Computed values

trigonal CaNi$_2$InZn$_2$ (P$\bar{3}$m1, No. 164)
functional: r2SCAN
remark: without LO-TO splitting
top zone-centre optical mode: 209 cm-1

orthorhombic Ni$_5$AuPd$_2$ (Cmmm, No. 65)
functional: r2SCAN
crystallographic density D$_x$: 11.48 g cm⁻³
average distance from each atom to its closest neighbor: 2.548 Å
a-axis length: 5.313 Å
b-axis lattice constant: 7.173 Å
c lattice constant: 5.340 Å
mean bond length at the Ni site for 12-fold coordination: 2.616 Å